Computed values

Compound	Space group	System	Theory	Remark	Result
orthorhombic TaMoIrRh	Pmmm	lattice fixed to that of WMoIrRh	HSE06	doubtful	mean Fermi velocity ⟨v_F⟩ 6.489 10⁵ m/s
tetragonal MoAl4	I4/m	-	r²SCAN+D3(BJ)-ATM+SOC	-	V/N 14.9 Å³ per atom
B-type Y2O3	-	biaxially strained by +1.5% in the (010) plane	r²SCAN	-	harmonic mean of the directional hole effective masses 1.372 m₀; elastic strain energy 4.748 meV atom⁻¹; average in-plane normal stress (+ tensile, − compressive) 3.880 GPa
Ti5Pb3	P63/mcm	-	PBEsol	-	near-Fermi-level density of states (DOS, window half-width ≈ 0.4 eV) 1.034 states/eV per atom